Sc6BiS4 (space group Cmcm)
functional: r2SCAN
minimum scandium–sulfur bond distance d_min: 2.49 Å
minimum bismuth–scandium bond distance d_min: 2.96 Å

wurtzite GaN (space group P63mc), C on N's site next to interstitial Ga
functional: HSE06
remark: shallow levels aren't counted
highest charge state in which the defect is stable: 2 e
most negative stable charge state: 0 e

V0.75Mn0.25B2 (space group P6/mmm), random alloy
functional: r2SCAN
energy of mixing: 18.1 meV per atom
alloy interaction parameter: 0.289 eV per shared site
theoretical density: 5.21 g/cm³
departure of the cell volume from Vegard's law (positive if larger): 0.3 %

GaSr2BaO4F (space group I4/mcm), (112) slab, top layer half a plane of Ba2Sr2O2, then 2 O, from the bulk band edges
functional: r2SCAN
IP: 3.3 eV

Bi2Pt4Ti3Sb2 (space group I-42m), (110) slab, top layer Pt, then Ti2Bi2, from the bulk band edges
functional: r2SCAN
electron affinity: 3.7 eV

Zn3YN3 (space group P6_3/mmc), chromium incorporated on the zinc sublattice
functional: HSE06
(2+/+) CTL above the VBM: 0.64 eV
(2+/+) CTL below the CBM: 1.21 eV
(+/0) CTL above the VBM: 1.08 eV
(+/0) CTL below the CBM: 0.76 eV

Al7Au3Sm (space group R-3c), (10-11) slab, top layer Al, then AuAl and Al
functional: r2SCAN
work function: 4.3 eV

4H-SiC (space group P6_3mc), potassium incorporated on the silicon sublattice, site at 0 0 0, multiplicity 2, Wyckoff letter a
functional: HSE06
(2-/3-) CTL above the VBM: 2.45 eV
(2-/3-) CTL below the CBM: 0.69 eV

AgScGe (space group P-62m), (0001) slab, top layer Ag3Ge2, then Sc3Ge and, on the other side, top layer Sc3Ge, then Ag3Ge2
functional: r2SCAN
mean surface energy γ: 1.69 J/m^2
azimuthally averaged mean surface stress (tensile > 0): 1.1 N/m

CaCuSF (space group P4/nmm), interstitial H
functional: r2SCAN with HSE06 band edges
N_unpaired (q = +1): 0.00
N_unpaired (q = 0): 1
N_unpaired (q = -1): 0.00

Co2La3B2N3 (space group I4/mmm), (110) slab, top layer La3B2N3, then 2 Co
functional: r2SCAN
work function: 1.9 eV

C10H12Br4N2Pb (space group C2/m), (110) surface, ending in PbBr2 over 2 H
functional: r2SCAN+rVV10
tensile surface stress τ averaged over in-plane directions: -0.1 N/m

zinc-blende ZnSe (space group F-43m), Cl on Se's site next to a vacancy of Zn
functional: HSE06
remark: the host may rearrange around Cl_Se–v_Zn(+1)
defect magnetic moment μ in the q = +1 state: 0 μB

Bi2Ca6AsP (space group P2_1/c), antisite bismuth on the arsenic sublattice
functional: r2SCAN+rVV10 with HSE06 band edges
N_unpaired (q = +1): 1
N_unpaired (q = 0): 0.00

cubic BN, beryllium incorporated on the boron sublattice paired with the boron vacancy
functional: r2SCAN
remark: Be_B–v_B(-3) may not be converged; Be_B–v_B(-4) may not be converged; Be_B–v_B can rearrange into a lower defect
(3-/4-) CTL above the VBM: 4.17 eV

orthorhombic Bi2Se3 (space group Pnma), Pb on Bi's site, site 4c at 0.01 0.25 0.17
functional: HSE06
(+/-) CTL above the VBM: 0.52 eV
(+/-) CTL below the CBM: 1.01 eV